* KSbO3-type Ir3La3O11: r²SCAN bulk modulus 161 GPa
* rhombohedral ordered Hf1.5Zr0.5C (No. 166): r²SCAN bulk modulus 147 GPa